DFT-r2SCAN gives Ir6RuW5 in Immm, orthorhombic a reflectance at a wavelength of 450 nm of 60 %, a reflectance at a wavelength of 550 nm of 60 %, a reflectance at a wavelength of 633 nm of 61 % and a reflectance at a wavelength of 650 nm of 60 %.